Computed values

## D022 VNi3, neutral Ni vacancy defect, site 2b at 0 0 0.5, Ni-rich
r²SCAN results
unrelaxed formation energy E_f: 1.74 eV
change in total magnetic moment: 0.0 μB

## D022 NbAl3, neutral Al vacancy defect, site 2b at 0 0 0.5, Al-rich
r²SCAN results
unrelaxed formation energy E_f: 2.67 eV
change in total magnetic moment: 0.0 μB

## Ni4B3 (C2/c), neutral B vacancy, site 4e at 0 0.92 0.25, B-rich
r²SCAN results
unrelaxed formation energy E_f: 0.85 eV
change in total magnetic moment: 0.0 μB

## hexagonal Hf3Al3C5 (P63/mmc), neutral Al vacancy defect, site 4f at 1/3 2/3 0.18, Al-rich
r²SCAN results
unrelaxed formation energy E_f: 5.07 eV

## 2H-MoSe2, neutral Mo vacancy defect, Mo-rich
r2SCAN+rVV10 results
unrelaxed formation energy E_f: 6.26 eV
change in total magnetic moment: 4 μB

## trigonal WSeS (P-3m1), neutral Se vacancy defect, site 2d at 1/3 2/3 0.44, Se-rich
r2SCAN+rVV10 results
unrelaxed formation energy E_f: 3.07 eV
change in total magnetic moment: 0.0 μB

## Ag2BeSiTe4 (I-4), neutral Te vacancy, Te-rich
r2SCAN+rVV10 results
unrelaxed formation energy E_f: 3.36 eV
change in total magnetic moment: 0.0 μB

## 1:2 ordered perovskite Ba3MgNb2O9, neutral Ba vacancy defect, site 2d at 1/3 2/3 0.33, Ba-rich
r²SCAN results
unrelaxed formation energy E_f: 10.56 eV
change in total magnetic moment: 1.9 μB

## Be2GeSiAs4 (I-4), neutral As vacancy, As-rich
r²SCAN results
unrelaxed formation energy E_f: 3.65 eV
change in total magnetic moment: 1 μB

## tetragonal Rb3MgH5 (I4/mcm), neutral Rb vacancy defect, site 8h at 0.18 0.68 0, Rb-rich
r²SCAN results
unrelaxed formation energy E_f: 3.32 eV

## orthorhombic Sc2Mg3Cu2 (Cmmm), neutral Mg vacancy defect, site 2a at 0 0 0, Mg-rich
r²SCAN results
unrelaxed formation energy E_f: 0.99 eV
change in total magnetic moment: 0.0 μB

## monoclinic In6S7 (P21/m), neutral In vacancy defect, site 2e at 0.47 0.25 0.78, In-rich
r²SCAN results
unrelaxed formation energy E_f: 0.51 eV